Calculated properties

r2SCAN run on Cd₂OS in P3m1, trigonal finished: calculated band gap = 0.0 eV
HSE06 run on ordered Rb₀.₅K₀.₅HgAs in P3̄m1, trigonal finished: calculated band gap = 0.0 eV
r2SCAN run on Y₂Ni₅P₃ in Cmc2₁, orthorhombic finished: calculated band gap = 0.0 eV
GW (G0W0@r2SCAN) run on TeO₂ (tellurium dioxide) in Pmc2₁, orthorhombic finished: calculated band gap = 4.8 eV [lab value: TeO2 (α, P41212): optical gap = 3.75 eV]
HSE06 run on Sr₂TcO₄ in I4/mmm, tetragonal finished: calculated band gap = 2.8 eV
GW (G0W0@r2SCAN) run on wurtzite beryllium oxide in P6₃mc, hexagonal finished: calculated band gap = 11.2 eV [lab value: band gap = 10.6 eV]
HSE06 run on Ba4Sb2SiSe11 in Cmc21 finished: calculated band gap = 1.7 eV [lab value: band gap = 1.43 eV (orthorhombic)]
HSE06 run on Rb2LiLaCl6 in Fm-3m finished: calculated band gap = 6.4 eV
HSE06 run on LaF3 in Pmmn finished: calculated band gap = 8.8 eV [lab value: LaF3 (P-3c1): band gap = 10.0 eV (approximate)]
HSE06 run on K₂Ac₂Zr₃O₁₀ in I4/mmm, tetragonal finished: calculated band gap = 4.9 eV
r2SCAN+rVV10 run on C₁₀H₆Br₂O in P2₁2₁2₁, orthorhombic finished: calculated band gap = 2.9 eV
r2SCAN run on Ti₅MoCo₄ in P4/mmm, tetragonal finished: calculated band gap = 0.0 eV
r2SCAN run on Ti₄NbGa₃ in I4/mmm, tetragonal finished: calculated band gap = 0.0 eV
r2SCAN run on ReRh2Pt2 in I4/mmm finished: calculated band gap = 0.0 eV
HSE06 run on Li2Mn3I8 in R-3m finished: calculated band gap = 3.5 eV
HSE06 run on Rb2MgZnF6 in Fm-3m finished: calculated band gap = 8.2 eV
r2SCAN run on Nb₁₄WFe in P4/mmm, tetragonal finished: calculated band gap = 0.0 eV
HSE06 run on K₂CdHfS₄ in P2/m, monoclinic finished: calculated band gap = 1.9 eV
GW (G0W0@r2SCAN) run on cristobalite-like boron phosphate finished: calculated band gap = 11.2 eV
HSE06 run on Li4SrBi2 in R-3m finished: calculated band gap = 1.0 eV
r2SCAN run on Sr2MgGa2As4 in C2/m finished: calculated band gap = 0.0 eV
HSE06 run on Bi2NiCoO6 in P21/c finished: calculated band gap = 0.0 eV
r2SCAN+rVV10 run on RbGa3Cl8 in C2/m finished: calculated band gap = 4.3 eV
HSE06 run on KBaRu₂O₈ in C2/m, monoclinic finished: calculated band gap = 0.0 eV
r2SCAN run on Sc2Cr3Ge4 in P21/c finished: calculated band gap = 0.0 eV
r2SCAN run on Th2Zn17-type Pr2Fe17 in R-3m (remark: 4f levels left out) finished: calculated band gap = 0.0 eV
r2SCAN run on Sc₂HfRh₃Si₃ in Amm2, orthorhombic finished: calculated band gap = 0.0 eV
HSE06 run on BaSn2O3 in Pnn2 finished: calculated band gap = 1.2 eV
HSE06 run on PbIn₂SnCl₆ in R3, rhombohedral finished: calculated band gap = 3.5 eV
HSE06 run on beta-zinc molybdate finished: calculated band gap = 3.6 eV [lab value: band gap = 3.22 eV (wolframite)]
HSE06 run on TiVF₆ in R3̄, rhombohedral finished: calculated band gap = 1.4 eV
HSE06 run on 6H-Ba₃CaRu₂O₉ finished: calculated band gap = 2.7 eV